Simulation summary

Q: What does PW91 give for Hf1 O6 Sn1 Sr2 in No. 83?
A: The hole effective mass mh* harmonically averaged over directions is 1.129 m0.

Q: What does HSEsol give for CuPt-ordered Ga2PAs?
A: The calculated Eg is 1.54 eV.
Measurements on GaP0.5As0.5 (alloy, F-43m) find a band gap of 2.05 eV.

Task: estimate the PBE result for Ge2Sb2Se5 in Cm.
Answer: d_avg (Se site to first-shell neighbours) 2.892 Å

Task: estimate the PET-OMat-S+D3(BJ) (machine-learned potential) result for Hf1 O8 Si2 Zr1 in No. 119 (+4.5% shear strain between [110] and [001]).
Answer: strain-induced change in total energy 7.388 meV atom⁻¹ and shearing stress 4.808 GPa

Q: What does RPBE give for Hf1 O6 Pb1 Sr2 in No. 225 (on the lattice of Sr2TiPbO6)?
A: The calculated Eg is 3.47 eV.

Task: estimate the WC result for Al1 B1 Ga1 Sb3 in No. 20.
Answer: hole effective mass mh* harmonically averaged over directions 0.108 m0

Q: What does PET-OMAD-S (machine-learned potential) give for hcp metallic silver (started as hcp)?
A: The bulk modulus K is 115 GPa.
In experiments on Ag (phase not stated), the bulk modulus is 103.6 GPa (293 K, cubic, from single-crystal elastic constants).

Q: What does PBE give for ZrSe2 (zirconium(IV) selenide) in No. 60?
A: The volume is 26.0 A^3/atom.

Q: What does revTPSS give for VOF (vanadium(III) oxyfluoride) in No. 14?
A: The magnetization M is 0.67 Bohr magnetons per atom.

Q: What does PBE give for Ag3 Au1 in No. 65?
A: The longest Ag–neighbour distance in the first coordination sphere is 2.939 Å.

Q: What does LDA give for MnPdPt2 in P4mm (on the lattice of MnPdCo2)?
A: The magnetization M is 0.83 Bohr magnetons per atom.

Task: estimate the r2SCAN result for Al2 As1 P1 in No. 160 (+2.4% biaxial strain in the (0001) plane).
Answer: strain-induced change in total energy 13.88 meV atom⁻¹ and average in-plane normal stress (+ tensile, − compressive) 4.144 GPa

Task: estimate the PBEsol result for a freestanding sheet of Cu2WS4 (copper tungsten sulfide) (+2% uniaxial strain in its plane, at right angles to a shortest lattice vector).
Answer: lowest optical-branch frequency at the BZ center (negative for an imaginary mode) 95.26 1/cm

Task: estimate the TASK result for Sn2S3Se in P3m1.
Answer: calculated Eg^dir 1.807 eV

Task: estimate the LDA result for B2 Fe1 Ni1 in No. 38 (+1.2% uniaxial strain along [010]).
Answer: volume 7.6 A^3/atom

Q: What does PBE give for Nb7Co6 in R-3m?
A: The average DOS within approximately ±0.4 eV of the Fermi level is 1.119 states/eV per atom.